DFT results

MgO (magnesia) [P4_2/mnm] (constrained to the ZnO lattice) was studied in PET-OMat-S (machine-learned potential), where its frequency of the lowest Γ-point optical mode (negative values denote imaginary frequencies) equals 106.6 cm-1.